r²SCAN+rVV10 with HSE06 band edges predicts that a substitutional Er impurity at the Ag site in tetragonal Ag2InAlSe4 (I-4) (2a position (0, 0, 0), optimal growth conditions for forming this defect) (remark: further charges may be stable) has a formation energy with Fermi level in mid gap of 1.67 eV.
r²SCAN+rVV10 with HSE06 band edges gives a zirconium substitutional on yttrium (Zr<sub>Y</sub>) in YMgAlSe<sub>4</sub> (Imma, No. 74) (growth conditions giving the lowest defect formation energy) a formation energy with Fermi level in mid gap of -0.64 eV.
r²SCAN with HSE06 band edges predicts that Sn on In's site in InGa7N8 (Cm) (in equilibrium with the phases into which the crystal would decompose) has a formation energy with Fermi level in mid gap of -0.29 eV.
r²SCAN with HSE06 band edges predicts that an oxygen vacancy defect (Vac<sub>O</sub>) in Bi<sub>3</sub>InMo<sub>2</sub>O<sub>12</sub> (C2/c, No. 15) (8f site at (0.1, 0.04, 0.72), most favorable growth conditions for the defect) (remark: further charges may be stable) has a formation energy with Fermi level in mid gap of 0.04 eV.